trigonal tantalum iron telluride (TaFeTe<sub>2</sub>) (P3m1), ++− spin pattern
functional: HSEsol
net magnetic moment μ: 0.15 Bohr magnetons per atom

CrAu3 (Pm-3m), +2% biaxial strain in the (001) plane
functional: TM
mean density of states in a window of roughly ±0.2 eV centred on E<sub>F</sub>: 0.439 states/eV per atom
Fermi-surface average of v<sub>F</sub>: 5.265 10⁵ m/s
DOS spin polarization near E<sub>F</sub>: 2.42 %
largest local spin magnetic moment μ<sub>spin</sub>: 3.789 μB